DFT results

[PBEsol] monoclinic Rh6ScC2S2 (space group Pm, monoclinic), under biaxial strain of +1% in the (100) plane: d_max from Sc to its first coordination shell = 2.535 angstrom, strain along the (100) plane normal = -1.399 %